[CCSD(T)//ωB97X-D3(BJ)] gaseous Pd(OH)2, name: dihydroxopalladium (remark: not checked against measurements): vertical ionization energy = 10.06 eV, adiabatic ionization energy = 9.84 eV, vertical electron affinity = 2.45 eV, adiabatic electron affinity = 2.63 eV, anion vertical detachment energy = 2.79 eV
[r²SCAN on r²SCAN+rVV10 geometries] hydrogenated amorphous silicon carbonitride (SiCN:H) with 39% H (modelled as Si36N22C28H54), reaction Si-C + HF → Si-F + H-C of one molecule with one Si-C bond, at one 1.85 Å bond picked as typical, with the attacked Si bonded to 1 H, 1 N and 2 C, and the leaving C to 1 H and 3 Si at angles of 106°, 110° and 116° to the bond (remark: not checked against measurements; the glass is a bond-switching model): energy of the molecule beside the bond before it reacts (relative to the free gas and the empty glass) = -0.57 eV
[r²SCAN with HSE06 band edges] wurtzite BeO [P63mc], Cu on Be's site (remark: less sure for a partly filled d or f shell; the carriers may be the host's own; a charge may not be stable; the host's gap may be too narrow; this method missed its lab check): transition level above valence band (+2/+1) = 0.31 eV, transition level below conduction band (+2/+1) = 9.25 eV
[rev-vdW-DF2//r²SCAN+rVV10] clean TiN(100) surface, reaction InMe3 → InMe2* + Me* (InMe3 = trimethylindium), 1.16 nm² of surface per supercell (remark: not checked against measurements): reaction energy (from the separated reactants to the adsorbed products, with the surface annealed) = -0.82 eV
[optB88-vdW//rev-vdW-DF2] Ti(CH2)* dissociation to Ti* + CH2* over Al-terminated Al3Ti(110) (remark: this method puts whole depositions too far uphill; the program warned about an electronic state): reaction energy (each species adsorbed separately) = 0.56 eV
[HSE06-D3(BJ)//r²SCAN+rVV10 with a CCSD(T) cluster correction] amorphous SiO2 with a surface OH density of 4.1 nm⁻², etch step (*O)SiF3 + H2S(g) → *OH + SiF3(SH)(g) (H2S breaking the last Si-O back bond; once the site has reacted with 2 HF), Si center with bond distances of 1.56, 1.57 and 1.57 Å to F and 1.60 Å to O before reaction, 1.60 Å bond cleaved, 1.45 nm² simulation cell (remark: r2SCAN+rVV10 missed its lab check on barriers; one patch of a glass that a learned potential made; one site of one small amorphous model; the surface is metastable, as it has a lower form): activation barrier (from the adsorbed state) = 1.85 eV, transition-state energy (relative to the separated reactants) = 1.44 eV, reverse barrier (from the adsorbed products) = 0.93 eV
[r²SCAN] Zn/Ta co-substituted wurtzite AlN with cation-site fractions of 4.17% Zn and 2.08% Ta, unstressed, disorder represented by a single Al45Zn2TaN48 quasirandom cell: longitudinal sound speed along c at open circuit = 10.40 km/s
[DLPNO-CCSD(T)/CBS//B3LYP-D4 plus ωB97M-V/SMD solvation] H2O2 + Zn(OH)(OZn(OH)(H2O)2)(H2O)2 = Zn(OH)(OOH)(H2O)2 + Zn(OH)2(H2O)2 (aqueous, left to right), in pure water, 1 M undissociated molecules, continuum solvation only (remark: checked against only a few measurements): Gibbs energy of reaction at 25 °C = 48.3 kJ/mol
[r²SCAN on HSE06 geometries] monoclinic gallia, complex of a native oxygen interstitial and a silicon substitutional on gallium, charge 0, spin 1/2, on the Ga site with 4 O at a mean 1.84 Å, about C1 symmetry, nucleus: O with 3 Ga at 1.84 to 1.93 Å, 2.18 Å from the atom with the most spin (remark: this charge is never the stable one; in a test radical the isotropic part was over 25% off the all-electron value): isotropic ¹⁷O hyperfine coupling a = -40.6 MHz, axial ¹⁷O hyperfine coupling b (A∥ = a + 2b) = -22.1 MHz
[optB88-vdW//PBE0-D3(BJ)] gas-phase reaction CH3C(CH2)OH → CH2C(CH2)OH + H (remark: not checked against measurements): reaction enthalpy at 298 K = 365.1 kJ/mol
[rev-vdW-DF2] AlI on Al/Ni-terminated NiAl(110) in the presence of preadsorbed oxygen (10.7 × 10¹⁴ atoms/cm²), slab area 0.94 × 10⁻¹⁴ cm² per cell (remark: this method missed its lab check on clean surfaces; the surface itself rearranges): adsorption energy (negative if bound) = -3.92 eV, change in adsorption energy from the clean surface (positive if weaker) = -1.50 eV
[a mean-field microkinetic model on RPBE//rev-vdW-DF2 (worse than guessing on published processes)] thermal ALD of Ru on Ru(10-15) from Ru(CH2CHCHCH2)(PhEt), then O3, then H2, doses: 10 Pa for 2 s then 100 Pa for 10 s then 100 Pa for 10 s, with 5 s purges, PhEt: ethylbenzene (remark: this model missed its lab check; every site acts as a step edge in the model; the precursor already loosens a ligand as it lands; the model has no sink for the precursor's carbon, so any that stays limits growth; etching; that may be false, as this functional puts deposition too far uphill; the outcome rests on a by-product's vapour pressure, which is very unsure; etching may be this functional's error): net Ru growth per cycle (400 °C) = -22000 atoms/nm²
[r²SCAN-D4//ωB97X-D3(BJ)] the product complex of the gas-phase ligand exchange Al(CH3CH(CH3)O)(CH3)2 + AlH3 → AlH(CH3CH(CH3)O)(CH3) + AlH2(CH3), singlet (remark: not checked against measurements): enthalpy at 298 K relative to the separated reactants = -199.2 kJ/mol
[r²SCAN+rVV10] hydroxylated wurtzite ZnO(0001) (5.6 bridging OH nm⁻²) after F substitution of 0.9 OH nm⁻², periodic surface cell, 1.08 nm² in area (remark: from a provisional projection; the polar slab has an unscreened field): mean F-Zn ICOHP (added F bonded to 3 Zn) = -0.96 eV, mean F-Zn bond order ICOBI (added F bonded to 3 Zn) = 0.12
[ωB97X-D3(BJ)] gaseous RhH2(hfac)(CO)2, hfac: hexafluoroacetylacetonate: dipole moment = 2.70 D
[rev-vdW-DF2//r²SCAN+rVV10] CoCp2 adsorbed on β-Si3N4(0001) with 6.0 NH2 and 6.0 NH per nm², coverage 0.67 per nm², intact (remark: not checked against measurements): adsorption energy (negative if bound) = -0.44 eV
[LAK on r²SCAN geometries] amorphous mixed oxide of indium, gallium and zinc in the atomic proportions 1:1:2, O atom (bonded to 1 In, 1 Ga and 1 Zn at 1.88 to 2.06 Å), melt-quench model no. 5, without defects (remark: such values missed their lab check; a learned potential made the glass): quadrupole coupling C_Q of ¹⁷O = 4.99 MHz
[r²SCAN] a-InGaZnO4 at a low density of 4.75 g/cm³, O atom (bonded to 2 Ga and 1 Zn; 3.84 Å from the defect) at an O vacancy (charge 0; the missing O was bonded to 1 In, 1 Ga and 1 Zn; nearest metals In at 1.7 Å, Ga at 1.7 Å, Zn at 2.4 Å, Ga at 3.0 Å and Zn at 3.7 Å) (remark: not checked against measurements; a learned potential made the glass; with the core hole its sign may differ): initial-state O 1s binding-energy shift (relative to its element's mean in the defect-free film) = 0.25 eV, initial-state O 1s binding-energy shift (relative to the same atom without the defect) = 0.01 eV
[HSE06 (partly with r²SCAN force constants) + T-matrix and Boltzmann transport] zinc-blende BP [F-43m], Sn on P's site, charge -1, no free-carrier scattering, 1e20 defects/cm³ (remark: the same calculation in r2SCAN missed its lab check on dopants that give free carriers): lattice thermal conductivity at 200 K = 239 W/(m K), lattice thermal conductivity at 400 K = 127 W/(m K), lattice thermal conductivity at 600 K = 91.9 W/(m K)
[HSE06 on r²SCAN geometries] amorphous ternary oxide containing indium and gallium in a mole ratio of 1 to 2, O atom (bonded to 1 In and 3 Ga at 1.87 to 2.53 Å), melt-quench model no. 1, without defects (remark: such values missed their lab check; a learned potential made the glass): quadrupole coupling C_Q of ¹⁷O = 4.24 MHz
[r²SCAN-D4//ωB97X-D3(BJ)] product complex for the gas-phase ligand-exchange reaction HfCl4 + Al(CH3)3 → Hf(CH3)Cl3 + Al(CH3)2Cl, singlet spin state (remark: not checked against measurements): enthalpy at 298 K relative to the separated reactants = -76.2 kJ/mol
[PBEsol] anatase TiO2 supercell of 16 formula units with 1 Ti replaced by Ca and 1 O vacancy, lowest in energy of the arrangements tried, cell shape and volume relaxed, space group P1 (remark: not checked against measurements; functionals give different space groups): lowest zone-center optical phonon (47-atom cell, no LO-TO splitting) = 34 cm-1, highest zone-center optical phonon (47-atom cell, no LO-TO splitting) = 911 cm-1
[B2GP-PLYP-D3(BJ)//ωB97X-D3(BJ)] gaseous SiMe2(nPr), name: dimethyl(propyl)silicon (remark: not checked against measurements): vertical ionization energy = 7.04 eV, adiabatic ionization energy = 5.99 eV, vertical electron affinity = 0.20 eV, anion vertical detachment energy = 1.39 eV
[LDA] polar orthorhombic (Pca21) ZrO2 with Ca on 3.12% of the cation sites and compensating vacancies on 1.56% of the O sites, stress-free, one quasi-random Zr31CaO63 cell, uniform polarization reversal with the polar and spacer layers swapping roles (remark: not checked against measurements): switching barrier = 38.4 meV per formula unit, energy of the reversed state relative to the start, with the dopants left in place = 20.3 meV per formula unit, spontaneous polarization (half the charge switched along c) = 51.4 μC/cm²